cubic LiI(100) on top of tetragonal SnO(001) by r²SCAN+rVV10 with HSE06 band edges => ΔEv (LiI relative to SnO) -1.93 eV, ΔEc (LiI relative to SnO) 2.79 eV
cubic SrO(100)/tetragonal Ga2AsP(001) [zincblende (100)] by r²SCAN+rVV10 => work of separation 0.861 J/m², d_min (film–substrate) 1.84 angstrom, interfacial dipole -1.83 eV
tetragonal MgF2(100) on top of trigonal GeO2(10-11) by r²SCAN+rVV10 with HSE06 band edges => ΔEv (MgF2 relative to GeO2) -1.55 eV, ΔEc (MgF2 relative to GeO2) 2.65 eV
Ga0.5In0.5As–In0.1875Al0.75Ga0.0625As0.6875Sb0.3125 heterointerface, (001) orientation, at the in-plane lattice constant of InP by HSE06+SOC => ΔEc (In0.1875Al0.75Ga0.0625As0.6875Sb0.3125 relative to Ga0.5In0.5As) 0.946 eV, ΔEv (Ga0.5In0.5As relative to In0.1875Al0.75Ga0.0625As0.6875Sb0.3125) 0.0173 eV, computed band gap Eg of Ga0.5In0.5As 0.652 eV, computed band gap Eg of In0.1875Al0.75Ga0.0625As0.6875Sb0.3125 1.61 eV
F-43m InAs(110) on Pnma LaYO3(001) by r²SCAN+rVV10 with HSE06 band edges => ΔEv (InAs relative to LaYO3) 2.13 eV, ΔEc (InAs relative to LaYO3) -3.94 eV
hexagonal AlN(10-10)/trigonal Mg4Ta2O9(0001) by r²SCAN+rVV10 => work of separation 2.02 J/m², d_min (film–substrate) 1.88 angstrom, interfacial dipole 2.41 eV
Fm-3m KBr(100) on I23 Bi12GeO20(100) by r²SCAN+rVV10 => work of separation 0.434 J/m², d_min (film–substrate) 2.57 angstrom, interfacial dipole -0.0961 eV
In0.5Ga0.5As/Al0.3125Ga0.6875As0.9375Sb0.0625 on AlAs(001) by HSE06+SOC => ΔEc (Al0.3125Ga0.6875As0.9375Sb0.0625 relative to In0.5Ga0.5As) 0.558 eV, ΔEv (In0.5Ga0.5As relative to Al0.3125Ga0.6875As0.9375Sb0.0625) 0.222 eV, computed band gap Eg of In0.5Ga0.5As 0.767 eV, computed band gap Eg of Al0.3125Ga0.6875As0.9375Sb0.0625 1.55 eV
orthorhombic CaCl2(010) on top of cubic MgO(100) by r²SCAN+rVV10 with HSE06 band edges => ΔEv (CaCl2 relative to MgO) -2.38 eV, ΔEc (CaCl2 relative to MgO) -2.03 eV
cubic KMgF3(100)/cubic C(100) by r²SCAN+rVV10 => d_min (film–substrate) 2.37 angstrom
tellurium trioxide (space group P42/mnm) by r²SCAN+rVV10 => heat of formation -0.97 eV atom⁻¹ [measured: TeO3 (R-3c): formation enthalpy -348 kJ/mol (298 K)]
InAs–In0.125Al0.5625Ga0.3125As0.3125Sb0.6875 heterointerface, (001) orientation, at the in-plane lattice constant of InP by HSE06+SOC => ΔEc (In0.125Al0.5625Ga0.3125As0.3125Sb0.6875 relative to InAs) 1.17 eV, ΔEv (InAs relative to In0.125Al0.5625Ga0.3125As0.3125Sb0.6875) -0.269 eV, computed band gap Eg of InAs 0.319 eV, computed band gap Eg of In0.125Al0.5625Ga0.3125As0.3125Sb0.6875 1.22 eV